formula  space group  theory  G_H [GPa]  Young's modulus (Voigt–Reuss–Hill average) [GPa]  Poisson's ratio (Hill)  longitudinal wave velocity of the polycrystalline aggregate [km/s]  polycrystalline shear wave velocity [km/s]  Debye temperature from elastic constants [K]
LaYMn4Si4  Cmmm  PET-OMat-S (machine-learned potential)  68.12  171.5  0.259  6.066  3.461  451.2